formula; symmetry; method; density [g/cm³]; energy above competing phases [meV/atom]; cohesive energy [eV/atom]
Li₂CaSn; Fm-3m; r2SCAN meta-GGA; 3.46; -53; 2.70